{"formula": "diamond cubic Si", "sg": "Fd-3m", "case": "Au on Si's site next to Sb on Si's site, net spin 1 μB at charge +1 and 2 μB at charge 0", "xc": "DD-r2SCAN + one-dimensional multiphonon theory with HSE06 coupling", "remark": "the spin is unsure; from an extrapolated curve; such values missed their lab check badly, and real capture can be far faster", "direct multiphonon capture cross-section at 300 K (hole capture at charge 0) [cm²]": 3.1e-15}
{"formula": "bixbyite In2O3", "sg": "Ia-3, #206", "case": "iron atom occupying an indium lattice site, 6-fold O-coordinated In site, mean distance 2.19 Å, total magnetic moment 4 μB for q = +1 and 5 μB for q = 0", "xc": "HSE06 + one-dimensional multiphonon theory", "remark": "the host also self-traps holes; such values missed their lab check badly, and real capture can be far faster", "direct multiphonon capture cross-section at 300 K (hole capture at charge 0) [cm²]": 3.7e-15, "direct multiphonon capture cross-section at 150 K (hole capture at charge 0) [cm²]": 5.9e-15, "direct multiphonon capture cross-section at 450 K (hole capture at charge 0) [cm²]": 2.6e-15, "direct multiphonon capture coefficient at 300 K (hole capture at charge 0) [cm³/s]": 1.9e-08, "activation energy of the capture cross-section near 300 K (hole capture at charge 0) [eV]": -0.02}
{"formula": "4H-SiC", "case": "iridium atom occupying a silicon lattice site, at the h site of Si, total magnetic moment 0 μ_B for q = +1 and 1 μ_B for q = 0", "xc": "HISS + one-dimensional multiphonon theory with HSE06 coupling", "remark": "from an extrapolated curve; other routes probably dominate; such values missed their lab check badly, and real capture can be far faster", "direct multiphonon capture cross-section at 300 K (electron capture at charge +1) [cm²]": 2.9e-20}
{"formula": "zinc blende InP", "sg": "F-43m, #216", "case": "gallium atom occupying a phosphorus lattice site, spin magnetic moments of 2 and 3 μB in charge states +2 and +1, respectively", "xc": "DD-r2SCAN + one-dimensional multiphonon theory with HSE06 coupling", "remark": "one charge is never the lowest (negative U); the same atoms are lower as another defect; the spin is unsure; from an extrapolated curve; other routes probably dominate; such values missed their lab check badly, and real capture can be far faster", "direct multiphonon capture cross-section at 300 K (electron capture at charge +2) [cm²]": 5.3e-18}
{"formula": "monoclinic HfO2", "sg": "P2_1/c, #14", "case": "fluorine at an interstitial site neighboring hydrogen at an interstitial site, spin magnetic moments of 1 and 0 μB in charge states +1 and 0, respectively", "xc": "HSE06 + one-dimensional multiphonon theory", "remark": "the host also self-traps holes; from an extrapolated curve; near or past the s-wave limit, so it only shows fast capture; such values missed their lab check badly, and real capture can be far faster", "direct multiphonon capture cross-section at 300 K (hole capture at charge 0) [cm²]": 5e-15, "direct multiphonon capture cross-section at 150 K (hole capture at charge 0) [cm²]": 5.3e-15, "direct multiphonon capture cross-section at 450 K (hole capture at charge 0) [cm²]": 4.7e-15, "direct multiphonon capture coefficient at 300 K (hole capture at charge 0) [cm³/s]": 3.3e-08, "activation energy of the capture cross-section near 300 K (hole capture at charge 0) [eV]": 0.00}
{"formula": "monoclinic ZrO2", "sg": "P2_1/c, #14", "case": "silicon atom occupying a zirconium lattice site, net magnetization 1 μB (q = +1), 0 μB (q = 0), metastable geometry for q = +1", "xc": "r2SCAN + one-dimensional multiphonon theory with HSE06 coupling", "remark": "the host also self-traps holes; from an extrapolated curve; near or past the s-wave limit, so it only shows fast capture; such values missed their lab check badly, and real capture can be far faster", "direct multiphonon capture cross-section at 300 K (hole capture at charge 0) [cm²]": 1.6e-18}
{"formula": "hexagonal GaN", "case": "technetium atom occupying a gallium lattice site, spin magnetic moments of 1 and 0 μB in charge states +1 and 0, respectively", "xc": "HSE06 + one-dimensional multiphonon theory", "remark": "other routes probably dominate; depends on where the coupling is taken; such values missed their lab check badly, and real capture can be far faster", "direct multiphonon capture cross-section at 300 K (electron capture at charge +1) [cm²]": 2.2e-17, "direct multiphonon capture cross-section at 150 K (electron capture at charge +1) [cm²]": 3.6e-17, "direct multiphonon capture cross-section at 450 K (electron capture at charge +1) [cm²]": 1.8e-17, "direct multiphonon capture coefficient at 300 K (electron capture at charge +1) [cm³/s]": 5.6e-10, "activation energy of the capture cross-section near 300 K (electron capture at charge +1) [eV]": -0.01}
{"formula": "β-Si3N4", "case": "oxygen at an interstitial site, spin magnetic moments of 1 and 0 μB in charge states -1 and -2, respectively", "xc": "HSE06 + one-dimensional multiphonon theory", "remark": "one charge is never the lowest (negative U); the carrier changes its orbital on the way; one vibration describes it poorly; from an extrapolated curve; near or past the s-wave limit, so it only shows fast capture; such values missed their lab check badly, and real capture can be far faster", "direct multiphonon capture cross-section at 300 K (hole capture at charge -2) [cm²]": 1.6e-13, "direct multiphonon capture cross-section at 150 K (hole capture at charge -2) [cm²]": 3.5e-13, "direct multiphonon capture cross-section at 450 K (hole capture at charge -2) [cm²]": 9.4e-14, "direct multiphonon capture coefficient at 300 K (hole capture at charge -2) [cm³/s]": 1.8e-06, "activation energy of the capture cross-section near 300 K (hole capture at charge -2) [eV]": -0.03}
{"formula": "beta-Ga2O3", "case": "carbon at an interstitial site, spin magnetic moments of 0 and 1 μB in charge states +2 and +1, respectively", "xc": "DD-r2SCAN + one-dimensional multiphonon theory with HSE06 coupling", "remark": "one charge is never the lowest (negative U); from an extrapolated curve; other routes probably dominate; such values missed their lab check badly, and real capture can be far faster", "direct multiphonon capture cross-section at 300 K (electron capture at charge +2) [cm²]": 1.1e-14}
{"formula": "Ge-I", "case": "substitutional platinum, spin magnetic moments of 1 and 0 μB in charge states +1 and 0, respectively", "xc": "HSE06 + one-dimensional multiphonon theory", "remark": "the spin is unsure; from an extrapolated curve; other routes probably dominate; such values missed their lab check badly, and real capture can be far faster", "direct multiphonon capture cross-section at 300 K (electron capture at charge +1) [cm²]": 4.6e-24, "direct multiphonon capture cross-section at 450 K (electron capture at charge +1) [cm²]": 1.5e-21, "direct multiphonon capture coefficient at 300 K (electron capture at charge +1) [cm³/s]": 1.2e-16}
{"formula": "Ga1 In1 O4 Zn1", "sg": "P2/m, #10", "case": "lithium atom occupying a zinc lattice site neighboring a vacant indium site, with an ordered cation distribution, In sublattice site surrounded by 6 O at 2.19 Å on average, net spin moment 3 μB when the charge is +1 and 2 μB when it is 0", "xc": "HSE06 + one-dimensional multiphonon theory", "remark": "the same atoms are lower as another defect; from an extrapolated curve; other routes probably dominate; such values missed their lab check badly, and real capture can be far faster", "direct multiphonon capture cross-section at 300 K (electron capture at charge +1) [cm²]": 3.9e-20, "direct multiphonon capture cross-section at 150 K (electron capture at charge +1) [cm²]": 3.2e-21, "direct multiphonon capture cross-section at 450 K (electron capture at charge +1) [cm²]": 2.4e-19, "direct multiphonon capture coefficient at 300 K (electron capture at charge +1) [cm³/s]": 9.1e-13, "activation energy of the capture cross-section near 300 K (electron capture at charge +1) [eV]": 0.12}
{"formula": "C", "sg": "Fd-3m, #227", "case": "substitutional fluorine, spin magnetic moments of 2 and 1 μB in charge states -1 and -2, respectively", "xc": "HISS + one-dimensional multiphonon theory with HSE06 coupling", "remark": "from an extrapolated curve; such values missed their lab check badly, and real capture can be far faster", "direct multiphonon capture cross-section at 300 K (electron capture at charge -1) [cm²]": 2e-19}
{"formula": "low quartz (SiO2)", "case": "aluminum atom occupying a silicon lattice site, spin magnetic moments of 2 and 1 μB in charge states +1 and 0, respectively", "xc": "HSE06 + one-dimensional multiphonon theory", "remark": "the carrier changes its orbital on the way; from an extrapolated curve; such values missed their lab check badly, and real capture can be far faster", "direct multiphonon capture cross-section at 300 K (hole capture at charge 0) [cm²]": 1.3e-16, "direct multiphonon capture cross-section at 150 K (hole capture at charge 0) [cm²]": 2.9e-17, "direct multiphonon capture cross-section at 450 K (hole capture at charge 0) [cm²]": 2.9e-16, "direct multiphonon capture coefficient at 300 K (hole capture at charge 0) [cm³/s]": 7.3e-10, "activation energy of the capture cross-section near 300 K (hole capture at charge 0) [eV]": 0.06}
{"formula": "zinc-blende SiGe", "sg": "F-43m", "case": "Cd on Si's site, an ordered alloy, net spin 2 μB at charge 0 and 1 μB at charge -1", "xc": "r2SCAN + one-dimensional multiphonon theory with HSE06 coupling", "remark": "the spin is unsure; less sure for a partly filled level; the carrier changes its orbital on the way; from an extrapolated curve; other routes probably dominate; such values missed their lab check badly, and real capture can be far faster", "direct multiphonon capture cross-section at 300 K (hole capture at charge -1) [cm²]": 6.2e-16}